First-principles data

Calculations on PdTe4 (space group Pmna) with r²SCAN+rVV10 yield an energy of exfoliation of 27.7 meV/Å^2, an energy of exfoliation of 111 meV atom⁻¹, an exfoliation energy for a more favorable stacking order of 28.0 meV/Å^2, a monolayer DOS at E<sub>F</sub> of 0.66 per eV per atom and a work function of the layer of 5.01 eV.